| Crystal | Symmetry | System | Method | Result |
|---|---|---|---|---|
| (001)-oriented orthorhombic Ca<sub>6</sub>Pt<sub>5</sub>Au surface | No. 71 | 22.0 Å film | MACE-MPA-0 (machine-learned potential) | E<sub>surf</sub> 0.7 J/m2 |
| monoclinic Ag<sub>5</sub>CuAl<sub>4</sub> | No. 6 | - | r2SCAN meta-GGA | density of electronic states g(E) within roughly 0.4 eV on either side of the Fermi level 0.231 states/eV per atom |
| monoclinic Pt<sub>2</sub>S<sub>3</sub>Se | No. 8 | two-dimensional (2D) nanosheet, 1 layer | r²SCAN+D3(BJ) | cleavage energy 0.4 J/m2 |
| monoclinic HfZrTa<sub>2</sub>Se<sub>8</sub> | No. 12 | two-dimensional (2D) nanosheet, 1 layer | BEEF-vdW | work function φ 5.1 eV |